{"formula": "InO4Sb", "sg": "Cmmm", "case": "for T = 600 K", "xc": "DFT-r2SCAN", "median velocity of phonons carrying heat along the best-conducting direction [km/s]": 3.4, "median lifetime of phonons carrying heat along the best-conducting direction [ps]": 5.7}
{"formula": "S7Sb2Ta2", "sg": "Imm2", "case": "for T = 600 K", "xc": "r2SCAN+rVV10", "median velocity of phonons carrying heat along the best-conducting direction [km/s]": 2.0, "median lifetime of phonons carrying heat along the best-conducting direction [ps]": 7.2}